Calculated properties

| formula | space group | case | functional | electron work function [eV] |
|---|---|---|---|---|
| LaAuGaAl2 | - | (100)-oriented film, ~9 Å thick ({100} of the parent tetragonal lattice), outermost Al replaced by In | HSE12s | 4.09 |
| Ti6CN2O3(100) | C2/m, No. 12 | thickness t = 12.8 Å | r2SCAN+D3(BJ)-ATM | 2.16 |
| Ti2NbSn(110) | Ama2, No. 40 | thickness t = 10.7 Å | DFT (PBEsol) | 3.92 |
| Ti4CoBi2 | I4/mcm | (101) surface, 4.4 Å film | DFT (r2SCAN) | 4.16 |